Computed values

LDA gives monoclinic Ga4K3RbH4 [Pm] (remark: doubtful: it includes the strain energy of another functional's geometry) an energy relative to the composition-weighted average of KGaH and RbGaH in their R-3m forms of 2.067 meV atom⁻¹.